Simulation summary

We ran r²SCAN with half a core hole on an O atom (neighbours Ga at 1.95 Å (which has 4 O), Zn at 2.11 Å (4 O), Zn at 2.17 Å (5 O), In at 2.20 Å (5 O); 2.24 Å from the defect) at an O vacancy (charge +2; the missing O was bonded to 1 In, 1 Ga and 2 Zn; nearest metals Zn at 1.9 Å, Ga at 2.4 Å, Zn at 2.5 Å, In at 2.6 Å and Ga at 3.4 Å) in amorphous-phase InGaZnO4 (remark: such values missed their lab check; a learned potential made the glass; includes a lasting rearrangement of the glass) and found that its defect-induced shift of the same atom's O K-edge onset is 0.31 eV and its change in oxygen K-edge X-ray absorption centroid energy from that of the same atom without the defect is -0.42 eV.